Within r2SCAN+rVV10, PrAs [Fm-3m] is found to have a L* of 65, an a* value of 1, a b* of -1 and a chroma in the CIE L*a*b* colour space of 2.
Within r²SCAN, Zr5Rh2In4 [Pbam] is found to have a mean Bader basin volume V_Bader of Zr of 16.3 Å3, a mean Bader basin volume V_Bader of Rh of 22.8 Å3 and a mean Bader basin volume V_Bader of In of 24.8 Å3.